First-principles data

LAK on r²SCAN geometries run on rhombohedral (R3m) InGaZnO4 in which 6.25% of the Zn is replaced by Ti ([Ti] = 7.7×10²⁰ cm⁻³), Ga and Zn on separate crystal planes, periodically arranged neutral dopants, cell fixed to the undoped r2SCAN one, spin-orbit interaction omitted (remark: not checked against measurements) finished: band velocity relative to the undoped band's (corrected for the array's band folding, at the Fermi surface) = 0.93, spectral weight kept by the unfolded band (at the Fermi surface) = 89 %, share of the band on Ti (at the Fermi surface) = 6.1 %, share of the band on the replaced atom before doping (at the Fermi surface) = 0.5 %
r²SCAN+rVV10 run on amorphous InGaZnO4, reaction Zn-O + H2O → Zn-OH + H-O of one molecule with one Zn-O bond, at one 2.05 Å bond picked for a low transition state, with the attacked Zn bonded to 4 O, and the leaving O to 2 Ga and 2 Zn at angles of 99°, 113° and 126° to the bond (remark: a learned potential made the glass; other bonds change too) finished: zero-point correction to the energy of the molecule beside the bond before it reacts (relative to the free gas and the empty glass) = 0.10 eV, zero-point correction to the reaction energy (from the free gas and the empty glass) = 0.11 eV
r²SCAN+rVV10 run on H2 adsorbed on the hydroxylated monoclinic HfO2 (-111) surface (2.3 terminal OH/nm² and 2.3 bridging OH/nm²), molecular adsorbate, areal density 0.76 nm⁻² finished: shortest bond from adsorbate H to surface Hf = 2.53 Å, largest change in H-H bond length on adsorption = 0.012 Å
DFT-PBEsol run on Co [P63/mmc], (0001) cleavage through a layer of substitutional Mo on Co sites, 1 Mo per 4 primitive in-plane unit cells (planar density 4.78 × 10¹⁴ cm⁻²), electrically neutral cell, cleaved between layers initially 1.98 Å apart, Mo on the relaxed fracture surface finished: work function (of the face with Mo) = 5.1 eV
r²SCAN-D4//ωB97X-D3(BJ) run on the reactant complex of the gas-phase reaction MoO2Br2 + Si(NH2)(OSiH3)3 → MoO(NHSi(OSiH3)3)(OH)Br2, singlet; second reactant: a molecular model of an amino group on oxide; surface modeled: silicon oxynitride (remark: not checked against measurements) finished: enthalpy at 298 K relative to the separated reactants = -64.5 kJ/mol
r²SCAN+rVV10 run on Be-substituted wurtzite ZnO (50% cation-site substitution), 0 GPa, Zn24Be24O48 quasirandom supercell, single configuration (remark: not checked against measurements) finished: lattice constant a = 2.959 Å, lattice constant c = 4.779 Å
rev-vdW-DF2 run on SiH3I* → SiH2I* + H* on Cu(111) finished: Si-H distance in the transition state (breaking bond) = 1.89 Å, magnitude of the transition state's imaginary frequency (rigid slab) = 437 cm-1, net Bader charge on the adsorbate in the transition state = -0.13 e, zero-point correction to the forward barrier = -0.04 eV
a mean-field microkinetic model on optB88-vdW//rev-vdW-DF2 (worse than guessing on published processes) run on thermal ALD of CuAl2 on Al-terminated θ-CuAl2(001) from [CuI]3, then Al(CH3)3, doses: 10 Pa for 2 s then 100 Pa for 10 s, with 5 s purges (remark: this model missed its lab check; growth from the precursor alone may be false; saturation is unsure, as dense layers rebuild the surface; no growth of CuAl2; that may be false, as this functional puts deposition too far uphill) finished: net Al growth per cycle (100 °C) = 0.00 atoms/nm², net Cu growth per cycle (100 °C) = 0.057 atoms/nm²
ωB97M-V//ωB97X-D3(BJ) run on gaseous GaMe2(OCH2CF3), name: dimethyl(2,2,2-trifluoroethoxo)gallium finished: change in the cation's energy on relaxing from the neutral's geometry = -0.98 eV
harmonic transition-state theory on RPBE//rev-vdW-DF2 run on CH2NH2* → CHNH2* + H* on Mo(321) finished: log10 of the forward rate constant in s⁻¹ (200 °C) = 3.0, log10 of the forward rate constant in s⁻¹ (300 °C) = 4.7, log10 of the forward rate constant in s⁻¹ (400 °C) = 5.8, log10 of the backward rate constant in s⁻¹ (300 °C, per site at unit coverages) = 3.1
r²SCAN+rVV10 run on Si30B8O72 model of borosilicate glass with four B for every 15 Si, one Ar atom, one amorphous cell, at its Si6B2O8 ring bottleneck, nearest atom 2.02 Å from the center in the gas-free matrix, minimum penetrant–matrix distance Ar–O 2.57 Å (remark: the glass is a bond-switching model) finished: length of the hop over the barrier = 6.1 Å, largest net move of an atom of the glass in the hop over the barrier = 0.5 Å, barrier of that single hop from its shallower side (at coarser settings) = 0.45 eV, barrier of that single hop from its deeper side (at coarser settings) = 1.51 eV
r²SCAN+rVV10 run on single Cu atom on freestanding 1H-MoTe2 monolayer with an Te divacancy formed by removing the top and bottom Te atoms of one column (remark: not checked against measurements; leaving the opening costs more) finished: barrier to pass through the sheet from where it lands = 0.77 eV